formula	space group	case	method	remark	axial part b of the tungsten-183 hyperfine interaction (A∥ = a_iso + 2b) [MHz]
InGaZnO4	#10	W_In–v_Ga, Ga and Zn ordered in rows, charge +2, spin 1, on the In site with 6 O at a mean 2.19 Å, about C1 symmetry, nucleus: W with 7 O at 1.79 to 2.44 Å, part of the defect, 4.5 Å from the atom with the most spin	r²SCAN on HSE06 geometries	transition-metal guests' couplings missed their lab check; the isotropic part lacks core polarization; in a test radical the isotropic part was over 25% off the all-electron value	0.03